First-principles data

Si(100) 2×1 with both atoms of every dimer bearing one Cl, etch step (*Si)2GeCl2 + HCl(g) → (*Si)GeCl3 + *SiH (HCl breaking the Ge-Si back bond; once the site has reacted with 1 Cl2; Ge in place of the reacting Si atom), A = 1.18 nm² per surface cell by HSE06-D3(BJ)//r²SCAN+rVV10 with a CCSD(T) cluster correction (remark: r2SCAN+rVV10 missed its lab check on barriers; a lower path may exist; includes the strain of a crowded layer) => reaction barrier with respect to the adsorbed reactant 2.02 eV, transition-state energy relative to the separated reactants 1.79 eV, E_a,rev 2.45 eV
bare GaN(10-10), C atom (in C2H3O2; bonded to 3 H and C) of reacted acetic acid (split into C2H3O2 (on Ga) and H (on N)), coverage 1.01 per nm² by PBEsol ΔSCF on r²SCAN+rVV10 geometries (remark: its lab check passed, but had no case like this; other products may be lower) => C 1s BE (vs. E_vac of the adsorbate-free surface, one-point calibration to experiment) 290.63 eV
clean W(110), (tert-butylimido)tris(dimethylamido)tantalum adsorbed on a full inhibitor layer of (dimethylamino)trimethylsilane (bound by SiMe3(NMe2) → SiC5H14N* + ½ H2; 2.0 per nm²), less one molecule per cell,, supercell area 1.48 nm², p_gas = 10 Pa by transition-state theory on optB88-vdW//r²SCAN+rVV10 (remark: not checked against measurements; with estimated vibrations) => log10 of the equilibrium fractional coverage by the intact molecule at 250 °C, ignoring reactions -1.7
layer-ordered wurtzite AlN with Y on 16.7% of cation sites, filling one basal plane after the next adjacent one, unstressed, Al40Y8N48 simulation cell, collective (uniform) polarization switching through a layered hexagonal intermediate structure by r²SCAN+rVV10 (remark: not checked against measurements) => polarization switching barrier 238.6 meV per formula unit, relative energy of the reversed state (initial state = 0, dopants not redistributed) -0.1 meV per formula unit